## Hf3O [R-3c, no. 167]
GGA-PBEsol results
computed energy gap: 0.0 eV

## AlRuBa2O6 [Fm-3m, no. 225], +1.5% shear deformation between [110] and [001]
HSE12 results
remark: not the ground state
lowest ω_opt(Γ) (< 0 if imaginary): 141.2 cm-1

## RbTl3S2 [P-4m2, no. 115], at a pressure of 0.5 GPa
GGA-PBEsol results
computed energy gap: 0.0 eV

## BeZnIBr3 [P1]
HSE06+D3 results
avg. distance from Br to its 2 NNs: 2.315 Å